Calculated properties

* HBr adsorbate on Al₃Ta(110), Al-terminated: rev-vdW-DF2 (remark: this method missed its lab check on binding energies) adsorption free energy in the harmonic approximation at 200 °C and 10 Pa 0.67 eV, adsorption free energy in the harmonic approximation at 300 °C and 10 Pa 0.87 eV, adsorption free energy in the harmonic approximation at 400 °C and 10 Pa 1.06 eV